Calculated properties

compound	case	theory	remark	work function [eV]
S4 Ta1 W1	2D sheet, under an in-plane biaxial strain of +3.6%	LDA	-	6.17
C	2D sheet	PBE	-	4.25
Nb1 S2 Te2 W1	2D sheet	LDA	doubtful	5.03
Mo1 Se4 Sn1	2D sheet, uniaxially strained in-plane by +0.8%, normal to a shortest lattice vector	RPBE	-	5.20